First-principles data

* Cl-exchanged Si(100)-(2×1):H (one H per dimer atom) with 1.7 H per nm² converted to Cl, removal of one surface atom as SiCl2(g), surface unit cell of 1.18 nm²: r²SCAN+rVV10 (remark: not checked against measurements; an upper bound) removal energy (at the easiest site found, with any ligands taken from the surface) 5.74 eV
* rearranged form of bare monoclinic HfO2(001), after adsorbing 5.7 HBr per nm², removal of one surface atom as H2O(g), 1.05 nm² cell: HSE06//r²SCAN+rVV10 (remark: not checked against measurements; a rebuilt layer, which a real surface needn't reach; an upper bound) removal energy (at the easiest site found, with any ligands taken from the surface) 0.84 eV
* F-adsorbed Al(111) (θ = 21.8 F/nm², initially adsorbate-free surface), removal of one surface atom as AlF(g), surface unit cell of 0.83 nm²: r²SCAN+rVV10 (remark: not checked against measurements; a rebuilt layer, which a real surface needn't reach; an upper bound) removal energy (at the easiest site found, with any ligands taken from the surface) 3.66 eV
* H-terminated Si₀.₅Ge₀.₅(100)-(2×1) (one H per dimer atom) after adsorption of 0.8 O atoms/nm², removal of one surface atom as SiO(g), surface unit cell of 1.23 nm²: HSE06//r²SCAN+rVV10 (remark: not checked against measurements; a rebuilt layer, which a real surface needn't reach; an upper bound; one random arrangement of the alloy) removal energy (at the easiest site found, with any ligands taken from the surface) 4.65 eV
* Ge(111):H, one H on each top Ge atom, after substituting I for 0.8 H per nm², removal of one surface atom as GeI(g), surface unit cell of 1.25 nm²: rev-vdW-DF2//r²SCAN+rVV10 (remark: not checked against measurements; an upper bound) removal energy (at the easiest site found, with any ligands taken from the surface) 4.23 eV
* initially clean InP(110) after adsorption of 12.2 F atoms per nm², removal of one surface atom as PF3(g), surface unit cell of 1.47 nm²: HSE06//r²SCAN+rVV10 (remark: not checked against measurements; a rebuilt layer, which a real surface needn't reach; an upper bound) removal energy (at the easiest site found, with any ligands taken from the surface) 1.16 eV
* TiN(111), with a full layer of O in the places of the next N, after adsorbing 19.4 Cl per nm², removal of one surface atom as TiCl3(g), 0.93 nm² cell: r²SCAN+rVV10 (remark: not checked against measurements; a rebuilt layer, which a real surface needn't reach; an upper bound) removal energy (at the easiest site found, with any ligands taken from the surface) 3.77 eV
* bromine-modified α-Al₂O₃(0001) (2.9 O/nm² of the bare surface replaced, each by 2 Br), removal of one surface atom as AlBr3(g), surface unit cell of 1.37 nm²: rev-vdW-DF2//r²SCAN+rVV10 (remark: not checked against measurements; a rebuilt layer, which a real surface needn't reach; an upper bound) removal energy (at the easiest site found, with any ligands taken from the surface) 5.28 eV
* rearranged model of F-containing a-SiO₂ with HF adsorbed at an areal density of 4.1 nm⁻², removal of one surface atom as SiF4(g), surface unit cell of 1.45 nm²: rev-vdW-DF2//r²SCAN+rVV10 (remark: not checked against measurements; a rebuilt layer, which a real surface needn't reach; an upper bound; one patch of a glass that a learned potential made) removal energy (at the easiest site found, with any ligands taken from the surface) 0.87 eV
* initially clean NiAl(110) after adsorption of 13.0 O atoms per nm², removal of one surface atom as AlO(g), surface unit cell of 0.92 nm²: r²SCAN+rVV10 (remark: not checked against measurements; a rebuilt layer, which a real surface needn't reach; an upper bound; r2SCAN+rVV10's magnetism here may be an artefact) removal energy (at the easiest site found, with any ligands taken from the surface) 7.75 eV
* rearranged OH-bearing amorphous InGaZnO₄ slab with 5.2 Cl atoms per nm² in place of OH, removal of one surface atom as ZnCl2(g), surface unit cell of 1.16 nm²: rev-vdW-DF2//r²SCAN+rVV10 (remark: not checked against measurements; a rebuilt layer, which a real surface needn't reach; an upper bound; one patch of a glass that a learned potential made) removal energy (at the easiest site found, with any ligands taken from the surface) 3.19 eV
* hydroxylated wurtzite ZnO(0001), with 5.6 bridging OH per nm², after replacing 5.5 OH per nm² by F, removal of one surface atom as ZnF2(g), 1.08 nm² cell: rev-vdW-DF2//r²SCAN+rVV10 (remark: not checked against measurements; an upper bound; the polar slab has an unscreened field) removal energy (at the easiest site found, with any ligands taken from the surface) 3.49 eV
* originally bare NiO(100) in which 2.9 O per nm² were replaced by 2 Cl apiece, removal of one surface atom as NiCl2(g), surface unit cell of 1.38 nm²: RPBE//r²SCAN+rVV10 (remark: not checked against measurements; a rebuilt layer, which a real surface needn't reach; an upper bound; its electronic state is in doubt) removal energy (at the easiest site found, with any ligands taken from the surface) 0.70 eV
* rearranged hydroxylated hexagonal La₂O₃(0001) surface with OH groups, after substitution of Br for 7.5 OH per nm², removal of one surface atom as LaBr3(g), surface unit cell of 1.20 nm²: HSE06//r²SCAN+rVV10 (remark: not checked against measurements; a rebuilt layer, which a real surface needn't reach; an upper bound) removal energy (at the easiest site found, with any ligands taken from the surface) 5.11 eV
* initially clean m-ZrO₂(1̄11) with an adsorbed HBr density of 3.0 × 10¹⁴ cm⁻², removal of one surface atom as H2O(g), surface unit cell of 1.33 nm²: HSE06//r²SCAN+rVV10 (remark: not checked against measurements; a rebuilt layer, which a real surface needn't reach; an upper bound) removal energy (at the easiest site found, with any ligands taken from the surface) 1.05 eV
* clean C(100)-(2×1) surface of diamond, with symmetric dimers, after uptake of 23.7 H atoms/nm², removal of one surface atom as CH3(g), surface unit cell of 1.01 nm²: RPBE//r²SCAN+rVV10 (remark: not checked against measurements; a rebuilt layer, which a real surface needn't reach; an upper bound; r2SCAN+rVV10's magnetism here may be an artefact) removal energy (at the easiest site found, with any ligands taken from the surface) 3.40 eV
* HCl-adsorbed anatase TiO₂(101) (7.8 HCl/nm², initially bare), removal of one surface atom as TiCl4(g), surface unit cell of 1.16 nm²: r²SCAN+rVV10 (remark: not checked against measurements; an upper bound) removal energy (at the easiest site found, with any ligands taken from the surface) 1.84 eV
* AlN(10-10), with one F on each top Al and one H on each top N, after adsorbing 4.3 HF per nm², removal of one surface atom as AlF3(g), 0.93 nm² cell: r²SCAN+rVV10 (remark: not checked against measurements; a rebuilt layer, which a real surface needn't reach; an upper bound) removal energy (at the easiest site found, with any ligands taken from the surface) 2.74 eV
* bare Pd(110) surface, removal of one surface atom as Pd(g), surface unit cell of 0.86 nm²: RPBE//r²SCAN+rVV10 (remark: not checked against measurements; an upper bound; its electronic state is in doubt; r2SCAN+rVV10's magnetism here may be an artefact) removal energy (at the easiest site found, with any ligands taken from the surface) 3.22 eV
* initially bare Ru(0001), after adsorbing 7.9 Cl per nm², removal of one surface atom as Ru(g), 0.76 nm² cell: rev-vdW-DF2//r²SCAN+rVV10 (remark: not checked against measurements; an upper bound) removal energy (at the easiest site found, with any ligands taken from the surface) 8.22 eV
* restructured bare (010) surface of β-Ga₂O₃ following adsorption of 5.1 molecules of HCl per square nanometer, removal of one surface atom as H2O(g), surface unit cell of 1.37 nm²: RPBE//r²SCAN+rVV10 (remark: not checked against measurements; a rebuilt layer, which a real surface needn't reach; an upper bound) removal energy (at the easiest site found, with any ligands taken from the surface) 1.23 eV
* Cl-adsorbed Mo(100) (θ = 7.6 Cl/nm², initially adsorbate-free surface), removal of one surface atom as MoCl4(g), surface unit cell of 0.79 nm²: rev-vdW-DF2//r²SCAN+rVV10 (remark: not checked against measurements; an upper bound; r2SCAN+rVV10's magnetism here may be an artefact) removal energy (at the easiest site found, with any ligands taken from the surface) 8.31 eV
* F-adsorbed Cu(111) (θ = 4.6 F/nm², initially adsorbate-free surface), removal of one surface atom as Cu(g), surface unit cell of 0.66 nm²: RPBE//r²SCAN+rVV10 (remark: not checked against measurements; an upper bound) removal energy (at the easiest site found, with any ligands taken from the surface) 3.18 eV
* HCl adsorbed at 1.1 nm⁻² on hydroxylated bixbyite In₂O₃(111) bearing 3.4 bridge-bonded OH per nm², removal of one surface atom as H2O(g), surface unit cell of 1.78 nm²: r²SCAN+rVV10 (remark: not checked against measurements; a rebuilt layer, which a real surface needn't reach; an upper bound) removal energy (at the easiest site found, with any ligands taken from the surface) 1.27 eV